Calculated properties

MgZnO2 (P3m1), P3m1 order with 38% unlike pairs
functional: PBE+D3(BJ)
E_rel (reference: P3m1 ordering, 25% unlike pairs): -1.992 meV/atom

trigonal ordered TiS1.25Se0.75 (P3m1, No. 156), P3m1 order with 30% unlike pairs
functional: PET-MAD-S 1.6 (machine-learned potential)
remark: doubtful: it includes the strain energy of another functional's geometry
E_rel (reference: P3m1 ordering, 25% unlike pairs): -5.433 meV/atom

In3GaAl2N6 (P3m1), P3m1 order with 0% unlike pairs
functional: DFT-PBEsol
E_rel (reference: P3m1 ordering, 25% unlike pairs): -2.331 meV/atom

trigonal ordered Hg0.5Zn0.5S (P3m1, No. 156), P3m1 order with 12% unlike pairs
functional: DFT (LDA)
remark: doubtful: it includes the strain energy of another functional's geometry
E_rel (reference: P3m1 ordering, 25% unlike pairs): -0.873 meV/atom